DFT results

crystal; theory; remark; shortest adatom–Cu bond length at the global-minimum site [angstrom]; adatom z coordinate at its ground-state site, with the clean surface's topmost atom at z = 0 [angstrom]; Bader charge in the ground-state adsorption site [e]; adatom local spin magnetic moment, magnitude, by Hirshfeld analysis at the energetically most favorable site [Bohr magnetons]
one Cu adatom on Cu(100) with substitutional Pt at x = 0.25 in the first atomic layer; r2SCAN+rVV10; the added element's arrangement is assumed; 2.38; 1.60; 0.11; 0.00